DFT results

Compound	Case	Theory	Remark	Hafnium 4f7/2 core-electron binding energy shift (ΔCEBE) from the same level in the substrate [eV]	Initial-state component of the Hf 4f7/2 binding energy shift with respect to the substrate line [eV]	Final-state contribution to the Hf 4f7/2 core-level shift relative to the substrate peak [eV]
F-terminated amorphous HfO₂ (6.7 F nm⁻²)	surface Hf atom (bonded to 3 O and 3 F, and to C of the adsorbate; 2.7 Å below the adsorbate-free surface's top heavy atom) beside intact adsorbed CO, surface concentration Γ = 0.84 nm⁻²	r2SCAN ΔSCF on r2SCAN+rVV10 geometries	its lab check passed, but had no case like this; one small patch, and a learned potential made the glass; the surface is metastable, as it has a lower form; less sure for a transition metal in a compound	0.79	0.58	0.21